First-principles data

crystal  space group  functional  result
AuLi₃Te₂  I4₁32  SevenNet-0 (machine-learned potential)  lowest zone-centre optic mode frequency (negative when imaginary) 20.53 cm⁻¹
NiFe₄  I4/m  EAM (force field)  lowest zone-centre optic mode frequency (negative when imaginary) 178.8 cm⁻¹
Mg2AgF5  Cmcm  PET-MAD-S 1.6 (machine-learned potential)  lowest zone-centre optic mode frequency (negative when imaginary) 62.07 cm⁻¹
C20H8F2Mn2O8S2  P-1  rVV10  lowest zone-centre optic mode frequency (negative when imaginary) 51.23 cm⁻¹
Sr2GaSe4  P21/c  r²SCAN  lowest zone-centre optic mode frequency (negative when imaginary) 21.79 cm⁻¹
Ir4BSi  C2/m  MACE-MPA-0 (machine-learned potential)  lowest zone-centre optic mode frequency (negative when imaginary) -261.9 cm⁻¹
SnCdNa₂SSe₃  Cm  r²SCAN  lowest zone-centre optic mode frequency (negative when imaginary) 43.74 cm⁻¹
AlMnCu₂O₄  P3̄m1  CHGNet 0.3.0 (machine-learned potential)  lowest zone-centre optic mode frequency (negative when imaginary) -524.1 cm⁻¹
SnAu₂Pd₂  P3m1  MACE-MPA-0 (machine-learned potential)  lowest zone-centre optic mode frequency (negative when imaginary) 51.87 cm⁻¹
PdSr₃Ca  I4mm  HSE06  lowest zone-centre optic mode frequency (negative when imaginary) 61.17 cm⁻¹
IrTi₃  Immm  HSE06  lowest zone-centre optic mode frequency (negative when imaginary) 154.6 cm⁻¹
Sn₂PtLaSi  I4mm  HSE06  lowest zone-centre optic mode frequency (negative when imaginary) 69.50 cm⁻¹
Y3Pd2Hg4  C2/m  PET-OMAD-S (machine-learned potential)  lowest zone-centre optic mode frequency (negative when imaginary) 26.24 cm⁻¹
Ga₅N₂P₂Sb  R3m  SevenNet-0 (machine-learned potential)  lowest zone-centre optic mode frequency (negative when imaginary) 27.31 cm⁻¹
CaSO  Imm2  PBEsol  lowest zone-centre optic mode frequency (negative when imaginary) -41.33 cm⁻¹; ε_∞ (isotropic average) 4.605; direction-averaged n(0) 2.146
Al₃Ga₃P₄Sb₂  P3m1  PET-OMAD-S (machine-learned potential)  lowest zone-centre optic mode frequency (negative when imaginary) 37.84 cm⁻¹